Simulation summary

When Sc2CoIn (space group P4/mmm) ((100) biaxial strain, ε = -1.5%) is calculated with PBEsol (remark: without LO-TO splitting), the highest Γ-point phonon frequency is 265 cm^-1. We ran r2SCAN on Sc2ZrTiIn2 (space group P-3m1) and found that its N(E) within ~0.4 eV of E_F is 0.595 states/eV per atom, its spin polarization near the Fermi level is 11.41 %, its max. Γ phonon freq. (computed cell) is 236.9 cm^-1 and its largest on-site spin moment is 1.812 μ_B. When Fr2PbCl4 (space group I4/mmm) is calculated with PBEsol, the elastic-constant Debye temperature T_D is 117.4 K. When MnFe2Ni (space group R-3m) is calculated with r2SCAN, the magnetization M is 2.48 μB per atom.